Simulation summary

formula, case, functional, remark, result
"fluorinated monoclinic HfO2(-111), with 18.3 F per nm²", "O atom (bonded to C and Si; one of 2 alike) of intact adsorbed Si(OEt)4, coverage 0.76 per nm²", r2SCAN ΔSCF on r2SCAN+rVV10 geometries, "its lab check passed, but had no case like this; the surface is metastable, as it has a lower form; a bond of the surface opens", "O 1s core ionization energy (relative to the vacuum level of the surface with no adsorbate, calibrated using one experimental peak) 539.18 eV; binding energy offset of the oxygen 1s photoemission peak from the substrate's own peak 1.34 eV; O 1s CLS in the initial-state approximation, relative to the substrate peak -0.14 eV; final-state component of the O 1s CLS (referenced to the substrate line) 1.48 eV"
amorphous Al2O3 surface with OH at an areal density of 7.2 nm⁻², "O atom (in a molecule with no bond to the surface; bonded to C; one of 6 alike) of intact adsorbed W(CO)6, adsorbate coverage of 0.90 per nm²", HSE06 ΔSCF on r2SCAN+rVV10 geometries, "its lab check passed, but had no case like this; one small patch, and a learned potential made the glass; the surface is metastable, as it has a lower form; a bond of the surface opens", "O 1s core ionization energy (relative to the vacuum level of the surface with no adsorbate, calibrated using one experimental peak) 538.93 eV; binding energy offset of the oxygen 1s photoemission peak from the substrate's own peak 2.93 eV"